Compound, Symmetry, System, Method, Remark, Result
electron-impact ion-pair formation from gas-phase ZnBrI giving ZnBr⁺ and I⁻, -, -, PBE0-D3(BJ)//ωB97X-D3(BJ), not checked against measurements, thermochemical threshold energy at 0 K 8.96 eV
HF-mediated Al–O bond scission in the Al2O3 model cluster AlF2(H2O)-OAl(OH)2(H2O) in water, -, "explicit solvation by 3 further H2O, 1 mol dm⁻³ etchant, mechanism in which the metal first coordinates the new ligand", ωB97M-V/C-PCM//B3LYP-D4, "this method missed its lab check; includes the metal's uptake of water; the metal may hold too few waters; forms with a further bridge, which can be much lower, were left out", "Gibbs energy of the reactant complex relative to the separated reactants (25 °C) -24.8 kJ/mol; Gibbs energy of the first transition state relative to the separated reactants (Al-F forms and H transfer, 25 °C) -10.6 kJ/mol; Gibbs energy of the intermediate relative to the separated reactants (with the bond whole and a new group other than water on the metal, 25 °C) -39.7 kJ/mol; Gibbs energy of the second transition state relative to the separated reactants (Al-O breaks, 25 °C) -19.9 kJ/mol; Gibbs energy of the product complex relative to the separated reactants (25 °C) -35.3 kJ/mol"
TiSi2, Fddd, "vacancy-mediated migration of iron, on the Ti sublattice, in a pair with one Ti vacancy, cell setting with a < b < c", RPBE on r²SCAN geometries, not checked against measurements, solute-vacancy binding energy (positive if they attract) 0.36 eV
reaction Cu(hfac)2* → Cu(CF3C(O)CC(CF3)O)(hfac)* + H* on Al-terminated θ-CuAl2(001) precovered with 3.8 C2H5 per nm², -, "1.83 nm² cell, hfac: hexafluoroacetylacetonate", rev-vdW-DF2, "this method missed its lab check on clean surfaces' barriers; the surface itself rearranges; the barrier may be too high, as the path starts above the reactants' lowest state; the layer rearranges into a higher form than its reference, and a lower one may exist", activation barrier from the adsorbed reactant 2.28 eV